orthorhombic SnAu2BaS4 (I222); HISS; calculated band gap: 2.16 eV
NaLiMnI2Br2 (C2); vdW-DF-C09 (remark: doubtful: it includes the strain energy of another functional's geometry); enthalpy of formation: -1.32 eV per atom
tetragonal BiInPt5 (P4/mmm), Sn_Bi center, 1/4 substitution; r2SCAN+SOC; DOS within ~0.4 eV of EF: 0.383 states/eV per atom
NiRb3O2, (100)-oriented film, thickness ~9 Å, Cs replacing the outermost Rb atoms; HISS; ionisation energy: 2.69 eV
Ta12Ir3Rh (Fm-3); DFT (r2SCAN); enthalpy of formation: -0.49 eV per atom
orthorhombic CoNiMg2Sb2 (Ibam); hybrid DFT (HSE06) (remark: doubtful: it includes the strain energy of another functional's geometry); enthalpy of formation: -0.39 eV per atom
Hf2Zr2NbS10 (P3m1), neutral S vacancy (site 1 of 10), 45-atom cell; HSE06+D3(BJ); DOS within ~0.4 eV of EF: 0.284 states/eV per atom
tetragonal Ir2SrSi2 (I4/mmm), neutral Ir_Si center, 45-site supercell; DFT (PBEsol); DOS within ~0.4 eV of EF: 0.371 states/eV per atom
tetragonal SnAgPt6 (P4/mmm), Li_Ag center, 1/4 substitution; DFT (r2SCAN); unit-cell parameter a: 4.006 Å; unit-cell edge length c: 7.878 Å; ⟨dNN⟩ (dopant site, 12-fold coordination): 2.767 Å; ΔV_atom/V_atom: -0.970 %
orthorhombic Al2Cu2PdFeHf2 (Pmm2); DFT (r2SCAN); DOS within ~0.4 eV of EF: 0.429 states/eV per atom; largest single-site spin moment (m_max): 1.959 Bohr magnetons
FeNi2GeO6 (R3), neutral Ge interstitial, 40-atom cell, from the pure elements; MS1 (remark: doubtful: it includes the strain energy of another functional's geometry); formation enthalpy: -1.26 eV
rhombohedral Sn2ZnCa4 (R-3m), As_Sn center, 1/8 substitution; DFT (r2SCAN); unit-cell parameter a: 5.287 Å; unit-cell edge length c: 25.90 Å; ⟨dNN⟩ (dopant site, 8-fold coordination): 3.158 Å; ΔV_atom/V_atom: -2.456 %